First-principles data

According to revPBE+D3(BJ), a 2D form of 6R-lead iodide (2 layers) has an average electron effective mass of 0.27 mₑ.
According to DFT (PBEsol), monoclinic Ge2Hf3SiN8 (Pm) (remark: doubtful) has a hole eff. mass (directional harmonic avg.) of 1.406 mₑ.
At the PBE+D3(BJ) level, Sn2S3Se (C2/m) shows a computed band-gap energy of 0.99 eV.
According to DFT (r2SCAN), Fe4Pt5Ni7 (Cmm2) has a heat of formation of -0.24 eV/atom.
At the DFT (PBEsol) level, a 2D form of Ta3Cl8 (remark: doubtful: the average over energy may be far from the value at the Fermi level itself, and can even change the other way) shows a DOS within ~0.4 eV of E_F of 0.249 states/eV per atom.
At the DFT (r2SCAN) level, the (11-20) hexagonal ZrWC2 surface (P-6m2) (9.1 Å film) shows a DOS within ~0.2 eV of E_F of 0.533 states/eV per atom.
According to DFT (r2SCAN), a neutral oxygen interstitial defect in tetragonal Ca3LaSi8 (P-4m2) (24-atom cell) has a DOS within ~0.4 eV of E_F of 0.267 states/eV per atom.
At the DFT (PBEsol) level, tetragonal ordered ZnS0.2Se0.8 (I-4m2) shows a heat of formation of -0.69 eV/atom.
According to PBE+D3, a (110)-oriented film of cadmium germanium arsenide (about 8 Å thick (on the ordered crystal's own axes)) has an electron affinity of 4.20 eV.
At the r²SCAN+D3(BJ)-ATM level, the (100) orthorhombic TiIrO4 surface (Cmmm) (9.5 Å film) shows a work function Φ of 5.99 eV.
At the DFT (r2SCAN) level, an iron atom occupying a ruthenium lattice site in monoclinic RuNiSi2 (P21) (25% Fe) shows a computed occupied-unoccupied gap of 0.000 eV.
According to AM05, LiLaSnP2 (Pmmm) has a DOS within ~0.4 eV of E_F of 0.322 states/eV per atom.
According to DFT (PBE), a 2D form of In5GaTe5Se (remark: doubtful: it includes the strain energy of another functional's geometry) has an E_mix (reference: In5GaSe6 and In5GaTe6 sheets of the same type) of 11.75 meV atom⁻¹.
According to PBE+D3, the (11-20) surface of Ga2AlAs3 (P3m1) (10.2 Å film) has an electron affinity of 4.22 eV.
At the DFT (r2SCAN) level, the neutral oxygen self-interstitial in hexagonal In2MnFeO6 (P-6m2) (30-atom cell, from the pure elements) (remark: not the ground state; doubtful: it includes the strain energy of another functional's geometry) shows a ΔE_f of 0.27 eV.
At the rev-vdW-DF2 level, a phosphorus atom occupying a selenium lattice site in trigonal ZrTiS3Se (P3m1) (1 in 4) (remark: doubtful) shows an energy of substitution of 1.68 eV.